At the LAK + defect scattering theory level, a nearest-neighbor Nᵢ–V_Si pair in titanium disilicide (space group Cmcm, No. 63) (vacancy at the Si 4c site, NN shell Si at 2.38 Å) (remark: not checked against measurements) shows a Tr(Δρ0)/(3c) (c → 0) of 42.9 μΩ cm per at.%.